Relaxed structures from a DFT study of the reaction Al(CH3)3(g) → Al(CH3)2* + CH3* (dissociative adsorption) at the two atoms of one dimer (bare Ge and bare Ge) on otherwise H-covered Ge(001)-2×1

They can include metastable forms and reference structures, such as a clean host or a free molecule. Learned potentials proposed many of the starting structures, and made any amorphous part.

A slab (AlC3Ge112H55), relaxed in r2SCAN+rVV10 with the first 64 atoms held:
171
Lattice="16.001 0 0 0 16.001 0 0 0 27.5" pbc="T T F"
H 2 0.829 6
H 6 0.829 6
H 10.001 0.829 6
H 14.001 0.829 6
H 2 3.171 6
H 6 3.171 6
H 10.001 3.171 6
H 14.001 3.171 6
H 2 4.829 6
H 6 4.829 6
H 10.001 4.829 6
H 14.001 4.829 6
H 2 7.171 6
H 6 7.171 6
H 10.001 7.171 6
H 14.001 7.171 6
H 2 8.83 6
H 6 8.83 6
H 10.001 8.83 6
H 14.001 8.83 6
H 2 11.172 6
H 6 11.172 6
H 10.001 11.172 6
H 14.001 11.172 6
H 2 12.83 6
H 6 12.83 6
H 10.001 12.83 6
H 14.001 12.83 6
H 2 15.172 6
H 6 15.172 6
H 10.001 15.172 6
H 14.001 15.172 6
Ge 2 2 7
Ge 6 2 7
Ge 10.001 2 7
Ge 14.001 2 7
Ge 2 6 7
Ge 6 6 7
Ge 10.001 6 7
Ge 14.001 6 7
Ge 2 10.001 7
Ge 6 10.001 7
Ge 10.001 10.001 7
Ge 14.001 10.001 7
Ge 2 14.001 7
Ge 6 14.001 7
Ge 10.001 14.001 7
Ge 14.001 14.001 7
Ge 0 2 8.414
Ge 4 2 8.414
Ge 8.001 2 8.414
Ge 12.001 2 8.414
Ge 0 6 8.414
Ge 4 6 8.414
Ge 8.001 6 8.414
Ge 12.001 6 8.414
Ge 0 10.001 8.414
Ge 4 10.001 8.414
Ge 8.001 10.001 8.414
Ge 12.001 10.001 8.414
Ge 0 14.001 8.414
Ge 4 14.001 8.414
Ge 8.001 14.001 8.414
Ge 12.001 14.001 8.414
Ge 4.03 0 9.823
Ge 7.969 0 9.822
Ge 12.037 0 9.822
Ge 15.972 0 9.821
Ge 4.025 4 9.82
Ge 7.966 4 9.82
Ge 12.034 4.004 9.827
Ge 15.966 4.001 9.823
Ge 4.026 8 9.821
Ge 7.972 8.001 9.821
Ge 12.048 8 9.824
Ge 15.969 8.001 9.823
Ge 4.025 12.001 9.82
Ge 7.966 12.001 9.82
Ge 12.033 11.996 9.828
Ge 15.966 12 9.823
Ge 10.003 0 11.143
Ge 10.009 8 11.141
Ge 2 0 11.151
Ge 1.997 4 11.15
Ge 9.993 3.997 11.152
Ge 1.999 8 11.153
Ge 1.997 12.001 11.15
Ge 9.992 12.004 11.152
Ge 6.001 0 11.319
Ge 14.007 0 11.32
Ge 5.996 3.991 11.312
Ge 14.003 4.006 11.33
Ge 6.001 8 11.31
Ge 14.011 8 11.335
Ge 5.996 12.01 11.312
Ge 14.003 11.995 11.33
Ge 1.999 2.001 12.514
Ge 10.005 1.995 12.51
Ge 1.997 5.999 12.514
Ge 10.045 6.011 12.518
Ge 1.997 10.002 12.514
Ge 10.046 9.989 12.519
Ge 1.999 14 12.514
Ge 10.005 14.005 12.51
Ge 5.998 1.998 12.784
Ge 14.007 1.999 12.782
Ge 5.981 5.998 12.763
Ge 14.004 6.002 12.803
Ge 5.98 10.003 12.762
Ge 14.005 9.999 12.803
Ge 5.998 14.003 12.784
Ge 14.007 14.002 12.782
Ge 0.121 2.004 14.078
Ge 3.881 2 14.073
Ge 8.121 1.995 14.066
Ge 11.889 2.002 14.066
Ge 0.126 6.004 14.086
Ge 3.88 5.996 14.071
Ge 8.09 5.952 14.065
Ge 11.899 6.061 14.116
Ge 11.9 9.939 14.117
Ge 0.126 9.997 14.086
Ge 3.88 10.005 14.071
Ge 8.088 10.05 14.066
Ge 0.121 13.997 14.078
Ge 3.881 14.001 14.073
Ge 8.121 14.007 14.066
Ge 11.89 13.999 14.066
Ge 9.034 8.002 14.966
Ge 0.753 0 15.334
Ge 3.248 0 15.334
Ge 8.762 0 15.334
Ge 11.257 0 15.329
Ge 0.753 4.002 15.346
Ge 3.248 3.998 15.336
Ge 8.795 3.979 15.332
Ge 11.286 4.015 15.322
Ge 0.771 8 15.347
Ge 3.262 8.001 15.327
Ge 0.753 11.999 15.346
Ge 3.249 12.003 15.336
Ge 8.795 12.023 15.332
Ge 11.286 11.987 15.322
Ge 11.442 8 15.608
H 14.194 9.797 16.544
H 14.19 6.207 16.56
H 0.221 -0.001 16.777
H 3.788 0.001 16.774
H 8.222 0 16.774
H 11.79 0.001 16.771
H 0.222 3.997 16.787
H 3.798 4.002 16.772
H 8.226 4.013 16.76
H 11.769 3.965 16.778
H 0.269 7.999 16.794
H 3.813 8.001 16.763
H 0.222 12.003 16.787
H 3.799 12.001 16.772
H 8.226 11.988 16.76
H 11.768 12.039 16.779
C 13.845 6.329 17.594
C 13.852 9.683 17.579
H 13.268 5.436 17.849
H 13.279 10.58 17.83
Al 12.837 8.009 17.904
H 14.747 6.316 18.22
H 14.755 9.695 18.203
H 10.805 8.892 19.249
H 10.836 7.13 19.301
C 11.466 8.023 19.319
H 11.93 8.062 20.311

A slab (AlC3Ge112H55), relaxed in r2SCAN+rVV10 with the first 64 atoms held:
171
Lattice="16.001 0 0 0 16.001 0 0 0 27.5" pbc="T T F"
H 2 0.829 6
H 6 0.829 6
H 10.001 0.829 6
H 14.001 0.829 6
H 2 3.171 6
H 6 3.171 6
H 10.001 3.171 6
H 14.001 3.171 6
H 2 4.829 6
H 6 4.829 6
H 10.001 4.829 6
H 14.001 4.829 6
H 2 7.171 6
H 6 7.171 6
H 10.001 7.171 6
H 14.001 7.171 6
H 2 8.83 6
H 6 8.83 6
H 10.001 8.83 6
H 14.001 8.83 6
H 2 11.172 6
H 6 11.172 6
H 10.001 11.172 6
H 14.001 11.172 6
H 2 12.83 6
H 6 12.83 6
H 10.001 12.83 6
H 14.001 12.83 6
H 2 15.172 6
H 6 15.172 6
H 10.001 15.172 6
H 14.001 15.172 6
Ge 2 2 7
Ge 6 2 7
Ge 10.001 2 7
Ge 14.001 2 7
Ge 2 6 7
Ge 6 6 7
Ge 10.001 6 7
Ge 14.001 6 7
Ge 2 10.001 7
Ge 6 10.001 7
Ge 10.001 10.001 7
Ge 14.001 10.001 7
Ge 2 14.001 7
Ge 6 14.001 7
Ge 10.001 14.001 7
Ge 14.001 14.001 7
Ge 0 2 8.414
Ge 4 2 8.414
Ge 8.001 2 8.414
Ge 12.001 2 8.414
Ge 0 6 8.414
Ge 4 6 8.414
Ge 8.001 6 8.414
Ge 12.001 6 8.414
Ge 0 10.001 8.414
Ge 4 10.001 8.414
Ge 8.001 10.001 8.414
Ge 12.001 10.001 8.414
Ge 0 14.001 8.414
Ge 4 14.001 8.414
Ge 8.001 14.001 8.414
Ge 12.001 14.001 8.414
Ge 4.033 0 9.824
Ge 7.97 0 9.823
Ge 12.036 0 9.822
Ge 15.973 0 9.821
Ge 4.025 3.999 9.821
Ge 7.965 4.001 9.821
Ge 12.033 4.003 9.827
Ge 15.966 4.001 9.823
Ge 4.029 8 9.821
Ge 7.973 8.001 9.822
Ge 12.045 8 9.823
Ge 15.97 8 9.822
Ge 4.025 12.002 9.82
Ge 7.965 12 9.821
Ge 12.031 11.996 9.828
Ge 15.967 12.001 9.822
Ge 10.003 0 11.145
Ge 10.009 7.998 11.145
Ge 1.997 12.002 11.149
Ge 2.001 0.001 11.15
Ge 1.996 4 11.15
Ge 9.991 3.995 11.152
Ge 2 8 11.151
Ge 9.991 12.003 11.155
Ge 6.003 0 11.323
Ge 14.007 0.001 11.318
Ge 5.995 3.991 11.314
Ge 14.002 4.004 11.326
Ge 6.002 8 11.314
Ge 14.01 7.999 11.329
Ge 5.995 12.011 11.313
Ge 14.003 11.999 11.324
Ge 2 2.001 12.514
Ge 10.006 1.995 12.512
Ge 1.996 6 12.514
Ge 10.04 6.007 12.521
Ge 2 10.002 12.511
Ge 10.044 9.987 12.525
Ge 2.001 14.002 12.513
Ge 10.005 14.005 12.513
Ge 6.001 1.999 12.788
Ge 14.005 1.999 12.781
Ge 5.98 5.996 12.767
Ge 14 6 12.795
Ge 5.98 10.006 12.765
Ge 14.005 10.002 12.789
Ge 6.002 14.002 12.789
Ge 14.006 14.003 12.779
Ge 0.12 2.003 14.075
Ge 3.881 2.001 14.074
Ge 8.125 1.999 14.071
Ge 11.89 2.005 14.068
Ge 8.088 5.947 14.071
Ge 0.118 6.003 14.08
Ge 3.876 5.997 14.075
Ge 11.901 6.061 14.113
Ge 11.91 9.947 14.112
Ge 0.122 9.999 14.074
Ge 3.878 10.004 14.075
Ge 8.086 10.053 14.074
Ge 0.12 14.002 14.073
Ge 3.882 14.002 14.074
Ge 8.126 14.005 14.074
Ge 11.891 14.001 14.066
Ge 9.034 8.001 14.955
Ge 0.752 0.001 15.334
Ge 3.247 0.001 15.335
Ge 8.764 0.002 15.337
Ge 11.26 0.002 15.33
Ge 0.75 4.002 15.341
Ge 3.245 3.998 15.338
Ge 8.798 3.98 15.347
Ge 11.292 4.017 15.329
Ge 0.757 8.002 15.339
Ge 3.251 8.001 15.333
Ge 0.751 12 15.335
Ge 3.247 12.004 15.336
Ge 8.807 12.021 15.343
Ge 11.299 11.989 15.327
Ge 11.45 8.008 15.591
H 0.217 -0.001 16.776
H 3.787 0 16.776
H 8.226 0.002 16.778
H 11.796 0 16.771
H 0.213 4 16.781
H 3.791 4.002 16.776
H 8.22 4.008 16.769
H 11.803 3.974 16.776
H 0.233 8.005 16.783
H 3.796 8.003 16.771
H 0.215 12 16.776
H 3.788 12.001 16.775
H 8.237 11.986 16.77
H 11.806 12.03 16.776
H 13.455 5.925 17.698
H 10.054 5.638 17.9
H 9.091 7.105 18.095
H 14.201 7.482 18.058
Al 11.624 7.706 18.227
C 13.384 6.81 18.339
C 9.997 6.589 18.438
H 10.585 10.078 18.479
H 12.343 10.187 18.525
C 11.49 9.579 18.841
H 13.592 6.473 19.361
H 9.827 6.338 19.492
H 11.456 9.63 19.936

A slab (AlC3Ge112H55), relaxed in r2SCAN+rVV10 with the first 64 atoms held:
171
Lattice="16.001 0 0 0 16.001 0 0 0 27.5" pbc="T T F"
H 2 0.829 6
H 6 0.829 6
H 10.001 0.829 6
H 14.001 0.829 6
H 2 3.171 6
H 6 3.171 6
H 10.001 3.171 6
H 14.001 3.171 6
H 2 4.829 6
H 6 4.829 6
H 10.001 4.829 6
H 14.001 4.829 6
H 2 7.171 6
H 6 7.171 6
H 10.001 7.171 6
H 14.001 7.171 6
H 2 8.83 6
H 6 8.83 6
H 10.001 8.83 6
H 14.001 8.83 6
H 2 11.172 6
H 6 11.172 6
H 10.001 11.172 6
H 14.001 11.172 6
H 2 12.83 6
H 6 12.83 6
H 10.001 12.83 6
H 14.001 12.83 6
H 2 15.172 6
H 6 15.172 6
H 10.001 15.172 6
H 14.001 15.172 6
Ge 2 2 7
Ge 6 2 7
Ge 10.001 2 7
Ge 14.001 2 7
Ge 2 6 7
Ge 6 6 7
Ge 10.001 6 7
Ge 14.001 6 7
Ge 2 10.001 7
Ge 6 10.001 7
Ge 10.001 10.001 7
Ge 14.001 10.001 7
Ge 2 14.001 7
Ge 6 14.001 7
Ge 10.001 14.001 7
Ge 14.001 14.001 7
Ge 0 2 8.414
Ge 4 2 8.414
Ge 8.001 2 8.414
Ge 12.001 2 8.414
Ge 0 6 8.414
Ge 4 6 8.414
Ge 8.001 6 8.414
Ge 12.001 6 8.414
Ge 0 10.001 8.414
Ge 4 10.001 8.414
Ge 8.001 10.001 8.414
Ge 12.001 10.001 8.414
Ge 0 14.001 8.414
Ge 4 14.001 8.414
Ge 8.001 14.001 8.414
Ge 12.001 14.001 8.414
Ge 4.033 0 9.824
Ge 7.969 0 9.822
Ge 12.036 0 9.821
Ge 15.973 0 9.82
Ge 4.025 3.999 9.82
Ge 7.965 4.001 9.822
Ge 12.032 4.003 9.826
Ge 15.966 4.001 9.822
Ge 4.029 8.001 9.822
Ge 7.973 8.001 9.823
Ge 12.045 8 9.823
Ge 15.97 8.001 9.822
Ge 4.025 12.002 9.82
Ge 7.965 12 9.822
Ge 12.03 11.996 9.828
Ge 15.967 12.001 9.822
Ge 2.002 0.001 11.15
Ge 10.003 0 11.142
Ge 1.997 4 11.15
Ge 10.009 7.999 11.146
Ge 1.997 12.001 11.15
Ge 9.993 3.996 11.152
Ge 2 8 11.15
Ge 9.991 12.002 11.155
Ge 6.003 0 11.323
Ge 14.007 0.001 11.316
Ge 5.994 3.99 11.314
Ge 14.002 4.004 11.325
Ge 6.003 8.001 11.315
Ge 14.01 8 11.329
Ge 5.994 12.011 11.314
Ge 14.003 11.998 11.324
Ge 2.001 2 12.513
Ge 10.006 1.995 12.51
Ge 1.998 6 12.513
Ge 10.041 6.008 12.523
Ge 1.999 10.001 12.512
Ge 10.043 9.987 12.529
Ge 2.001 14.001 12.513
Ge 10.005 14.006 12.51
Ge 6.002 1.999 12.788
Ge 14.006 1.999 12.778
Ge 5.98 5.995 12.767
Ge 13.999 6 12.793
Ge 5.98 10.006 12.767
Ge 14.002 10.002 12.791
Ge 6.002 14.002 12.789
Ge 14.006 14.004 12.776
Ge 0.12 2.002 14.073
Ge 3.882 2 14.074
Ge 8.127 2 14.07
Ge 11.891 2.004 14.065
Ge 8.087 5.945 14.073
Ge 0.119 6.002 14.075
Ge 3.876 5.998 14.075
Ge 11.903 6.062 14.117
Ge 11.909 9.943 14.118
Ge 0.121 9.999 14.073
Ge 3.876 10.003 14.075
Ge 8.084 10.057 14.078
Ge 0.119 14.001 14.072
Ge 3.882 14.002 14.074
Ge 8.127 14.005 14.072
Ge 11.891 14.001 14.062
Ge 9.032 8.001 14.951
Ge 0.752 0 15.333
Ge 3.247 0.001 15.335
Ge 8.765 0.002 15.335
Ge 11.261 0.001 15.327
Ge 0.75 4.002 15.336
Ge 3.246 3.998 15.337
Ge 8.8 3.978 15.349
Ge 11.294 4.015 15.326
Ge 0.753 8 15.339
Ge 3.25 8.001 15.335
Ge 0.75 12 15.334
Ge 3.246 12.004 15.336
Ge 8.807 12.025 15.348
Ge 11.301 11.992 15.324
Ge 11.446 8.005 15.602
H 0.216 -0.001 16.775
H 3.785 0.001 16.776
H 8.228 0.002 16.776
H 11.797 -0.001 16.768
H 0.214 4.002 16.777
H 3.788 4.002 16.776
H 8.22 4.002 16.77
H 11.817 3.972 16.77
H 0.223 7.998 16.781
H 3.793 8.002 16.774
H 0.215 12 16.775
H 3.785 12.001 16.776
H 8.237 11.997 16.773
H 11.819 12.047 16.768
H 8.924 6.74 17.823
H 10.178 5.505 17.945
H 9.75 10.008 18.004
C 9.85 6.469 18.346
H 13.421 6.463 18.328
Al 11.242 7.881 18.262
H 13.806 8.173 18.519
C 10.587 9.708 18.645
H 11.359 10.476 18.552
C 13.082 7.398 18.787
H 9.566 6.289 19.39
H 10.214 9.757 19.675
H 13.155 7.26 19.872
